MS2 gives ordered CuS$_{0.75}$Se$_{0.25}$ [P3m1] (remark: doubtful: it includes the strain energy of another functional's geometry) a ΔH$_{f}$ of -0.07 eV per atom.